Computed values

Q: What does PBEsol+D3(BJ) give for the (110) surface plane of strontium hexaboride (SrB₆) (space group Pm3̄m) (14.8 Å film)?
A: The electron work function is 4.8 eV.
Experiment gives SrB6 (Pm-3m) a work function of 2.67 eV (thermionic emission).

Task: estimate the r²SCAN result for the (112̄0) surface plane of CaY₂Te₃ (space group P3̄m1) (4.4 Å film) (remark: doubtful: the gap is so narrow that the bands may be crossed or inverted).
Answer: calculated min. direct gap 0.175 eV

Task: estimate the r²SCAN result for the (100) surface plane of YPt₂GaGe (space group P4/nmm) (4.1 Å film).
Answer: D(E) averaged from about 0.2 eV below to about 0.2 eV above EF 0.497 states/eV per atom

Q: What does r²SCAN give for Ni_Al⁰ (next to 3 Ni) in NiAgAl₃ (space group R3m) (35-atom cell)?
A: The largest atomic shift in the host crystal is 0.151 Å.

Task: estimate the PBEsol result for Hf_Zr⁰ (site 1 of 4) in Hf₃Zr₄TiN₈ (space group Cm) (48-atom cell).
Answer: D(E) averaged from about 0.4 eV below to about 0.4 eV above EF 0.331 states/eV per atom

Q: What does r²SCAN give for a neutral Sn vacancy in Zr5AgSn3 (space group P63/mcm) (36-atom cell)?
A: The mean radial displacement of the defect's first coordination shell (positive outward) is -0.240 Å and the largest atomic shift in the host crystal is 0.891 Å.

Q: What does rev-vdW-DF2 give for the (010) surface plane of Nb₅Al (space group Cmmm) (6.8 Å film)?
A: The electron work function is 5.0 eV.

Task: estimate the HSE06 result for AgCuAl₂Te₄ (space group I4̄).
Answer: calculated widest band gap in the vicinity of the Fermi level 2.100 eV and calculated E_gap (HOMO-LUMO) 2.100 eV

Task: estimate the HSE06 result for ScRhAu2 (space group P4/mmm).
Answer: D(E) averaged from about 0.4 eV below to about 0.4 eV above EF 0.136 states/eV per atom

Task: estimate the HSE06 result for Ge substituting for Al in Zr6InAl (space group Pm-3) (1 in 4).
Answer: energy of substitution -0.4 eV

Task: estimate the r²SCAN result for a film, in (010) orientation, of Ti₄Fe₂As₃ (about 11 Å thick ({10-10} on the underlying hexagonal axes)) (remark: doubtful).
Answer: electron work function 3.8 eV

Task: estimate the vdW-DF-C09 result for a film, in (0001) orientation, of MgFe₆Ge₄ (about 13 Å thick (on the ordered crystal's own axes)).
Answer: net spin moment 0.9 Bohr magnetons per atom

Task: estimate the r2SCAN+SOC result for the (100) surface plane of TaMo₆ (space group I4/mmm) (4.7 Å film).
Answer: electron work function 3.8 eV

Q: What does r²SCAN give for the (0001) surface plane of hcp cobalt (space group P6₃/mmc) (6.0 Å film)?
A: The D(E) averaged from about 0.2 eV below to about 0.2 eV above EF is 1.004 states/eV per atom, the electron spin polarization in an energy window around EF is -75.31 %, the maximum spin magnetic moment on a single atom is 1.988 Bohr magnetons and the element-resolved orbital moment for the most magnetic element is 0.087 Bohr magnetons.

Q: What does HSE06 give for the (010) surface plane of calcium peroxide (CaO₂) (space group C2/c) (8.9 Å film)?
A: The surface energy γ is 1.4 J/m2.

Task: estimate the r²SCAN result for the (100) surface plane of Pd₈Cu₂In (space group C2/m) (13.2 Å film).
Answer: calculated band gap 0.0 eV

Q: What does SevenNet-l3i5 (machine-learned potential) give for a neutral Al vacancy in LiAgAl2Se4 (space group I-42m) (40-atom cell, from the pure elements)?
A: The ΔEf is 3.8 eV.

Q: What does LDA give for OsSbTe (space group P21/c) (remark: doubtful: it includes the strain energy of another functional's geometry)?
A: The E_form is -0.1 eV atom⁻¹.

Task: estimate the PBEsol result for Pb_Pd in copper palladium nitride (PdCu₃N) (space group Pm3̄m) (1 in 8).
Answer: energy of substitution 2.0 eV

Q: What does AM05 give for Pd₃AgAu₄In₄ (space group P3m1)?
A: The calculated band gap is 0.0 eV.

Q: What does HISS give for Se_O in cubic antiperovskite Ba₃SnO (1 in 8)?
A: The calculated E_gap (HOMO-LUMO) is 0.000 eV.

Task: estimate the rev-vdW-DF2 result for As₂OS₂ (space group C2/m).
Answer: average electron effective mass 0.43 mₑ

Q: What does HSE06 give for the (110) surface of SnSe (space group I4/m) (12.1 Å film)?
A: The calculated band gap is 1.8 eV.
Experimentally, bulk SnSe (B29, Pnma) has a band gap of 0.88 eV.

Q: What does TM give for CaBiTe₂Br (space group C2/m)?
A: The calculated band gap is 1.4 eV.

Task: estimate the r²SCAN result for Ca₃AuSn₃Ge₂ (space group P31m).
Answer: D(E) averaged from about 0.4 eV below to about 0.4 eV above EF 0.374 states/eV per atom

Q: What does optB88-vdW give for the (110) surface plane of Ru₃Ir₂NiAl₂ (space group P4/mmm) (9.6 Å film)?
A: The electron work function is 4.9 eV.

Task: estimate the LDA result for Rh3Bi2Se2 (space group C2/m).
Answer: D(E) averaged from about 0.4 eV below to about 0.4 eV above EF 0.507 states/eV per atom

Q: What does r²SCAN give for Mo₂IrNiGe₂ (space group P4̄m2)?
A: The atomic volume is 14 Å^3/atom.

Q: What does GAM give for CoPt8 (space group I4/mmm)?
A: The D(E) averaged from about 0.2 eV below to about 0.2 eV above EF is 1.290 states/eV per atom, the electron spin polarization in an energy window around EF is -42.88 % and the maximum spin magnetic moment on a single atom is 2.252 Bohr magnetons.

Task: estimate the r²SCAN result for ScAgAl (space group P6̄2c).
Answer: calculated band gap 0.0 eV

Task: estimate the HSE06 result for the (010) surface plane of Mg₅SSe₄ (space group Immm) (5.4 Å film).
Answer: electron affinity (EA) 2.7 eV

Task: estimate the HSE12 result for Co₂Pt₃NiAu₂ (space group P1̄).
Answer: net spin moment 0.7 Bohr magnetons per atom